Computed values

Mg6S5Te (#156); GGA-PBE; density: 2.433 g/cm³; mean distance to the nearest neighbour: 2.489 Å; lattice constant a: 4.139 Å; lattice constant c: 19.96 Å; mean distance from the Mg site to its 4 nearest neighbours: 2.527 Å
Au2Ga2SbBi3 (Pm); GGA-PBEsol; density: 10.74 g/cm³; mean distance to the nearest neighbour: 2.773 Å; lattice constant a: 6.189 Å; lattice constant b: 3.958 Å; lattice constant c: 8.102 Å; β of the conventional cell: 93.12 °
Pd3Au2InSn2 (Pmm2); GGA-PBEsol; density: 12.44 g/cm³; mean distance to the nearest neighbour: 2.804 Å; lattice constant a: 4.627 Å; lattice constant b: 6.215 Å; lattice constant c: 4.946 Å; mean distance from the In site to its 12 nearest neighbours: 2.978 Å
Si7C (#156); r²SCAN; density: 2.461 g/cm³; mean distance to the nearest neighbour: 2.183 Å; lattice constant a: 3.649 Å; lattice constant c: 12.21 Å; mean distance from the Si site to its first shell of neighbours: 2.274 Å
PbBi2Te4 (I-4m2); GGA-PBEsol; density: 7.695 g/cm³; mean distance to the nearest neighbour: 3.102 Å; lattice constant a: 6.263 Å; lattice constant c: 12.50 Å; mean distance from the Pb site to its 6 nearest neighbours: 3.146 Å [expt.: PbBi2Te4 (trigonal, R-3m): density 7.92 g/cm³]
CrNb4N5 (#139); GGA-PBEsol (remark: not the ground state); density: 8.046 g/cm³; mean distance to the nearest neighbour: 2.121 Å; lattice constant a: 3.050 Å; lattice constant c: 21.90 Å; mean distance from the Cr site to its 6 nearest neighbours: 2.108 Å
BiCuCl4 (#12); PBE+D3(BJ); density: 4.547 g/cm³; mean distance to the nearest neighbour: 2.623 Å; lattice constant a: 11.90 Å; lattice constant b: 3.826 Å; lattice constant c: 6.695 Å; β of the conventional cell: 96.77 °
SnNaO3 (#99); GGA-PBEsol; density: 4.248 g/cm³; mean distance to the nearest neighbour: 2.085 Å; lattice constant a: 3.726 Å; lattice constant c: 5.341 Å; mean distance from the Na site to its 8 nearest neighbours: 2.643 Å
MgSnO2 (R3m); GGA-PBE; density: 4.779 g/cm³; mean distance to the nearest neighbour: 2.105 Å; lattice constant a: 3.322 Å; lattice constant c: 38.18 Å; mean distance from the Sn site to its 4 nearest neighbours: 2.344 Å
CaTaVO6 (F-43m); GGA-PBEsol; density: 5.545 g/cm³; mean distance to the nearest neighbour: 1.955 Å; lattice constant a: 7.610 Å; mean distance from the V site to its 6 nearest neighbours: 1.849 Å
Co (#229); GGA-PBE; density: 8.855 g/cm³; mean distance to the nearest neighbour: 2.430 Å; lattice constant a: 2.806 Å; mean distance from the Co site to its 8 nearest neighbours: 2.430 Å [expt.: a = 2.827 Å (bcc); Co (hexagonal, P63/mmc): density 8.89 g/cm³ (293 K)]
LaLiO2 (#123); PBE+D3(BJ); density: 5.811 g/cm³; mean distance to the nearest neighbour: 2.127 Å; lattice constant a: 3.968 Å; lattice constant c: 3.227 Å; mean distance from the La site to its 4 nearest neighbours: 2.557 Å
BiPb2TaO6 (Fm-3m); GGA-PBE; density: 9.415 g/cm³; mean distance to the nearest neighbour: 2.234 Å; lattice constant a: 8.596 Å; mean distance from the Bi site to its 6 nearest neighbours: 2.305 Å
WSnS3Se (#156); rev-vdW-DF2; density: 6.208 g/cm³; mean distance to the nearest neighbour: 2.529 Å; lattice constant a: 3.516 Å; lattice constant c: 11.94 Å; mean distance from the W site to its 6 nearest neighbours: 2.473 Å
In4TeSe2S (#156); PBE+D3(BJ); density: 5.390 g/cm³; mean distance to the nearest neighbour: 2.680 Å; lattice constant a: 4.074 Å; lattice constant c: 16.65 Å; mean distance from the In site to its 4 nearest neighbours: 2.710 Å
ScGa5N6 (#156); GGA-PBE; density: 5.403 g/cm³; mean distance to the nearest neighbour: 1.983 Å; lattice constant a: 3.264 Å; lattice constant c: 15.91 Å; mean distance from the Sc site to its 4 nearest neighbours: 2.058 Å